Computed values

According to PBEsol on HSE06 geometries, substitutional N on the O site paired with substitutional Cu on the Zn site in zinc oxide (charge +3, spin 1/2, about Cs symmetry, nucleus: Zn with 3 O at 1.91 Å, 3.16 Å from the atom with the most spin, mean of 2 alike) (remark: may be spin-contaminated; the isotropic part lacks core polarization) has an isotropic ⁶⁷Zn hyperfine coupling a of 8.02 MHz and an axial ⁶⁷Zn hyperfine coupling b (A∥ = a + 2b) of 1.68 MHz.

According to PBEsol on HSE06 geometries, substitutional Zn on the Al site paired with substitutional Ge on the Al site in aluminum nitride (charge -1, spin 1/2, about C1 symmetry, nucleus: Zn with 4 N at 2.01 to 2.06 Å, part of the defect, 3.24 Å from the atom with the most spin) (remark: this charge is never the stable one; the isotropic part lacks core polarization) has an isotropic ⁶⁷Zn hyperfine coupling a of 1.89 MHz and an axial ⁶⁷Zn hyperfine coupling b (A∥ = a + 2b) of 0.06 MHz.